First-principles data

With r2SCAN+rVV10, we obtain for InB5N6 [P-6m2] (remark: doubtful) a density of states within about 0.4 eV of the Fermi level of 0.075 states/eV per atom.

Calculations on monoclinic Re₂Ti₂Se₇Te [#6] with r2SCAN+rVV10 yield a density of states within about 0.4 eV of the Fermi level of 0.400 states/eV per atom.

Calculations on hexagonal V₂Cu₃Sb₄ [#194] with rSCAN yield a density of states within about 0.4 eV of the Fermi level of 0.431 states/eV per atom.

With PBEsol, we obtain for hexagonal TiNbTaN₃ [#189] a density of states within about 0.4 eV of the Fermi level of 0.256 states/eV per atom and an energy relative to the P-6 order of -3.590 meV/atom.

With PBE, we obtain for W5MoN6 [P-6m2] (at 5 GPa) a density of states within about 0.4 eV of the Fermi level of 0.525 states/eV per atom.

With r2SCAN, we obtain for orthorhombic NbGe₂ [#62] a density of states within about 0.4 eV of the Fermi level of 0.510 states/eV per atom.

Calculations on cubic PbCdPt [#215] with PW91 yield a density of states within about 0.4 eV of the Fermi level of 0.460 states/eV per atom.

With LAK, we obtain for TaNbP2 [P3m1] a density of states within about 0.4 eV of the Fermi level of 0.516 states/eV per atom.

With BLYP, we obtain for orthorhombic VWO₄ [#31] a density of states within about 0.4 eV of the Fermi level of 0.450 states/eV per atom, a spin polarisation near the Fermi level of 36.38 % and a largest spin moment on one atom of 1.210 μB.

With PBEsol, we obtain for monoclinic TiNb₃Ta₂C₆ [#6] (-2.4% [010] uniaxial strain) a density of states within about 0.4 eV of the Fermi level of 0.333 states/eV per atom, an energy relative to the unstrained cell of 10.79 meV/atom and a uniaxial stress, positive in tension of -13.19 GPa.

Calculations on orthorhombic Co₂Ge [#62] (under biaxial strain of -2% in the (010) plane) with PBEsol yield a density of states within about 0.4 eV of the Fermi level of 1.034 states/eV per atom, a spin polarisation near the Fermi level of -16.21 %, a largest spin moment on one atom of 0.535 μB and a mean in-plane stress, positive in tension of -7.432 GPa.

With PBE, we obtain for MoReSn2S8 [Pmm2] (+0.5% uniaxial strain along [001]) a density of states within about 0.4 eV of the Fermi level of 0.333 states/eV per atom.

With r2SCAN, we obtain for orthorhombic NbTa₆C₇ [#71] (under biaxial strain of +0.5% in the (001) plane) a density of states within about 0.4 eV of the Fermi level of 0.310 states/eV per atom, an energy relative to the unstrained cell of 1.233 meV/atom and a mean in-plane stress, positive in tension of 3.520 GPa.

Calculations on monoclinic NiPt₃Ge₂Si₂ [#6] (-1.2% [001] uniaxial strain) with r2SCAN yield a density of states within about 0.4 eV of the Fermi level of 0.271 states/eV per atom, an energy relative to the unstrained cell of 1.011 meV/atom and a uniaxial stress, positive in tension of -1.873 GPa.

Calculations on NaGe5 [P-421m] with r2SCAN yield a density of states within about 0.4 eV of the Fermi level of 0.179 states/eV per atom.

With LAK, we obtain for monoclinic TiHf₂N₃ [#12] (-3% [001] uniaxial strain) a density of states within about 0.4 eV of the Fermi level of 0.322 states/eV per atom, an energy relative to the unstrained cell of 13.38 meV/atom and a uniaxial stress, positive in tension of -12.90 GPa.

With PBE+D3(BJ), we obtain for AuGaTe2 [P-6m2] a density of states within about 0.4 eV of the Fermi level of 0.481 states/eV per atom.

Calculations on monoclinic MoBaO₃ [#12] (constrained to the BaBiO₃ lattice) with LAK (remark: doubtful) yield a density of states within about 0.4 eV of the Fermi level of 0.428 states/eV per atom, a spin polarisation near the Fermi level of -28.75 % and a largest spin moment on one atom of 2.272 μB.

With WC, we obtain for monoclinic GaZr₂Si₃ [#12] a density of states within about 0.4 eV of the Fermi level of 0.293 states/eV per atom.

Calculations on orthorhombic Ta₃WO₈ [#47] with LAK yield a density of states within about 0.4 eV of the Fermi level of 0.387 states/eV per atom.

Calculations on orthorhombic Nb₂ZrHfO₈ [#21] with PBE (remark: doubtful) yield a density of states within about 0.4 eV of the Fermi level of 0.507 states/eV per atom.

Calculations on BAl5N5As [P3m1] with LDA (remark: doubtful) yield a density of states within about 0.4 eV of the Fermi level of 0.083 states/eV per atom.

With LDA, we obtain for trigonal Pd₉Pt₂Mn [#164] (constrained to the MnPt₂Ni₉ lattice) (remark: doubtful) a density of states within about 0.4 eV of the Fermi level of 1.057 states/eV per atom and a spin polarisation near the Fermi level of 11.05 %.

With r2SCAN, we obtain for TaTiO4 [Pmmm] a density of states within about 0.4 eV of the Fermi level of 0.410 states/eV per atom, a spin polarisation near the Fermi level of 46.89 % and a largest spin moment on one atom of 0.524 μB.